DFT results

r2SCAN gives PdAuIn2 [Fm-3m] a volume of 19 Å³/atom.
GFN1-xTB (tight binding) gives Ga7N2P2As3 [R3m] a volume of 20 Å³/atom.